First-principles data

FrNaSO₄ (P2₁/m, no. 11)
functional: DFT-r2SCAN
ΔEf: -1.96 eV/atom